Computed values

1. alumina (11-23) [R-3c] with a dinickel germanide (100) [Pnma] overlayer: r²SCAN+rVV10 shortest film–substrate distance 2.04 Å, interface dipole potential 0.829 eV